Computed values

MgVO(PO4) (space group P-1, triclinic); r2SCAN+U; elastic tensor component C24 7.1 GPa; elastic tensor component C25 8.7 GPa; elastic tensor component C26 -9.7 GPa; elastic tensor component C34 5.3 GPa; elastic tensor component C35 -13.6 GPa; elastic tensor component C36 -14.8 GPa
Na3SmDy2S6 (space group C2/m); r²SCAN; electron mass parallel to the a-axis 0.49 m_e; electron m* (∥ b) 0.49 m_e; me* (⊥ ab) 0.71 m_e
AgCuF3 (space group P-1, triclinic); r2SCAN shifted to the HSE06 gap; real part of the refractive index at 589 nm with the electric field 47° off the b axis 1.81; 589 nm refractive index along an indicatrix axis inclined at 48° to a 1.85; principal refractive index at 589 nm (axis inclined 39° to c) 1.89
Mn6ZnGe6 (space group P6/mmm); r²SCAN; ratio of absorption cross-section to particle volume for a small sphere suspended in water at wavelengths of 400 to 700 nm 13 μm²/μm³; ratio of absorption cross-section to particle volume for a small sphere suspended in water at wavelengths of 700 to 1350 nm 4.7 μm²/μm³
CsYCoSe3 (space group Cmcm, orthorhombic); r2SCAN+rVV10; spacing between the uppermost valence band and the next one of like spin 0.09 eV
Pb3O4 (space group Pbam); r²SCAN; energy spacing of the two uppermost valence bands 0.59 eV
ScHTe (space group P-6m2, hexagonal); r²SCAN; energy spacing of the two uppermost valence bands 0.63 eV
Ba7At2Cl12 (space group P-6, hexagonal); r2SCAN+rVV10; distance to the convex hull 0.0 meV/atom; theoretical density 4.58 g/cm³; formation enthalpy with spin-orbit coupling -2.854 eV/atom
Li2Ni3TeO8 (space group C2/m); r2SCAN+U; Ni–O nearest-neighbor distance 1.87 Å; Te–O nearest-neighbor distance 1.92 Å; Li–O nearest-neighbor distance 1.96 Å
NbRh2Pt6 (space group P4_2/mnm, tetragonal); r²SCAN; cell volume per atom 15.1 A^3/atom
Y2Cu3AgGa4 (space group P-4m2, tetragonal); r²SCAN; Cu–Ga nearest-neighbor distance 2.35 Å; Ag–Ga nearest-neighbor distance 2.53 Å; Y–Ga nearest-neighbor distance 3.14 Å
CdAsCl (space group P2_1/m, monoclinic); r2SCAN+rVV10; cell volume per atom 24.6 A^3/atom